PBEsol run on Cd2HgTe3 (Imm2) finished: lowest optical phonon at the zone centre (negative if imaginary) = 26.10 cm⁻¹, mean lattice thermal conductivity at 300 K = 1.977 W/(m K), mean lattice thermal conductivity at 300 K with a single isotope of each element = 1.986 W/(m K)
HSE06 run on Ge2Si (I4/mcm) finished: lowest optical phonon at the zone centre (negative if imaginary) = -75.75 cm⁻¹
MACE-MPA-0 (machine-learned potential) run on YZr2Al6 (P6/mmm) finished: lowest optical phonon at the zone centre (negative if imaginary) = 116.7 cm⁻¹
PBEsol run on Rb2ScGaBr6 (R-3) finished: lowest optical phonon at the zone centre (negative if imaginary) = 10.38 cm⁻¹, mean electronic relative permittivity = 4.106, long-wavelength refractive index (mean over directions) = 2.026, birefringence (extraordinary less ordinary index) = -0.032
PBEsol run on LiAgGa2Se4 (I-42m) finished: lowest optical phonon at the zone centre (negative if imaginary) = 47.87 cm⁻¹
HSE06 run on CdP2 (Pna21), -1.2% biaxial strain in the (001) plane finished: lowest optical phonon at the zone centre (negative if imaginary) = 59.66 cm⁻¹
PET-OMat-S (machine-learned potential) run on YTlSnI6 (P312) finished: lowest optical phonon at the zone centre (negative if imaginary) = 15.69 cm⁻¹
PBEsol run on HfIrCo4 (F-43m) finished: lowest optical phonon at the zone centre (negative if imaginary) = 124.2 cm⁻¹